Computed values

As measured, MgMoO4 (C2/m) has a formation enthalpy of -329.9 kcal/mol (298 K). At the BEEF-vdW level, beta-magnesium molybdate [#12] shows an E_f of -2.36 eV per atom.